Calculated properties

According to PBE, MnPtPdNi5 in Pmmm has a magnetization M of 0.83 μB per atom.